Cu2Al3 in P-3m1 by DFT (PBEsol) → DOS within ~0.4 eV of E_F 0.270 states/eV per atom
Ti5Pt3 in P-4m2, neutral vacancy on the Ti sublattice (6-fold site), 32-atom supercell by HSE12s → DOS within ~0.4 eV of E_F 0.626 states/eV per atom